formula	space group	system	method	remark	result
TaWC2	P-6m2, No. 187	-	DFT-HSE06	-	density of states within about 0.2 eV of the Fermi level 0.348 states/eV per atom
MoVTe4	Cm	sheet, 2 layers	DFT (LDA)	-	density of states within about 0.2 eV of the Fermi level 0.521 states/eV per atom
(11-20)-oriented Ba6NiAu surface	P-31c, No. 163	7.7 Å film	DFT-r2SCAN	-	density of states within about 0.2 eV of the Fermi level 0.969 states/eV per atom
(100)-oriented SrZn2InGa surface	I4mm, No. 107	6.6 Å film	HSE12s	doubtful	density of states within about 0.2 eV of the Fermi level 0.395 states/eV per atom
(10-11)-oriented V6Fe7 surface	R-3m, No. 166	3.9 Å film	DFT-PBEsol	doubtful	density of states within about 0.2 eV of the Fermi level 1.300 states/eV per atom; spin polarisation near the Fermi level -6.03 %; largest spin moment on one atom 2.561 μB
Mg5Rh6Bi	-	(010) film, about 13 Å thick ({110} on the underlying cubic axes), with Cd for the outermost Mg	HSEsol	doubtful	density of states within about 0.2 eV of the Fermi level 0.318 states/eV per atom
(010)-oriented MgAg5Ga6 surface	C2/m, No. 12	4.4 Å film	DFT-r2SCAN	doubtful	density of states within about 0.2 eV of the Fermi level 0.491 states/eV per atom
(11-20)-oriented Ru2Ni3Cu2 surface	R3m, No. 160	3.9 Å film	DFT-PBEsol	-	density of states within about 0.2 eV of the Fermi level 1.339 states/eV per atom; spin polarisation near the Fermi level -32.26 %; largest spin moment on one atom 0.674 μB
HfZrGa2	I41md	(110) surface, 5.4 Å film	DFT-PBEsol	-	density of states within about 0.2 eV of the Fermi level 0.794 states/eV per atom
TaPt2	I4/mmm	(001) surface, 4.2 Å film	HSEsol	-	density of states within about 0.2 eV of the Fermi level 0.881 states/eV per atom
(001)-oriented VMo2 surface	Cmcm, No. 63	13.0 Å film	DFT-HSE06	-	density of states within about 0.2 eV of the Fermi level 0.619 states/eV per atom
HfZrSeTe3	Cm	sheet, 2 layers	SCAN+rVV10	-	density of states within about 0.2 eV of the Fermi level 0.147 states/eV per atom
2H-TaS2	P63/mmc, No. 194	sheet, 1 layer	DFT-r2SCAN	doubtful: the average over energy may be far from the value at the Fermi level itself, and can even change the other way	density of states within about 0.2 eV of the Fermi level 0.759 states/eV per atom
(100)-oriented Zr2Ni2Sn surface	P42/mnm, No. 136	3.5 Å film	r²SCAN+rVV10	-	density of states within about 0.2 eV of the Fermi level 1.112 states/eV per atom
Ti2CO	I41/amd	-	DFT-HSE06	-	density of states within about 0.2 eV of the Fermi level 0.288 states/eV per atom
(11-20)-oriented YScCu2Ga2 surface	P-3m1, No. 164	4.2 Å film	DFT-r2SCAN	-	density of states within about 0.2 eV of the Fermi level 0.885 states/eV per atom
(100)-oriented Ta5Pt surface	C2/m, No. 12	19.3 Å film	DFT-PBEsol	-	density of states within about 0.2 eV of the Fermi level 0.919 states/eV per atom
ordered PtGe0.5Sn0.5	Pmmn, No. 59	-	DFT-HSE06	-	density of states within about 0.2 eV of the Fermi level 0.288 states/eV per atom
IrB	-	(11-20) film, about 14 Å thick, with Ru for the outermost Ir	HISS	-	density of states within about 0.2 eV of the Fermi level 0.240 states/eV per atom
Zr2In	C2/m, No. 12	-	r²SCAN+rVV10	-	density of states within about 0.2 eV of the Fermi level 0.574 states/eV per atom
(001)-oriented Mn2Fe surface	C2/m, No. 12	11.2 Å film	DFT-r2SCAN	-	density of states within about 0.2 eV of the Fermi level 1.271 states/eV per atom
YNiCuSi2	I-4m2, No. 119	-	DFT (LDA)	-	density of states within about 0.2 eV of the Fermi level 0.386 states/eV per atom
(100)-oriented Mg2YAu2 surface	I4/mmm, No. 139	8.1 Å film	TM	doubtful	density of states within about 0.2 eV of the Fermi level 0.552 states/eV per atom
(11-20)-oriented HfCuZn surface	P-6m2, No. 187	6.4 Å film	DFT-r2SCAN	-	density of states within about 0.2 eV of the Fermi level 0.814 states/eV per atom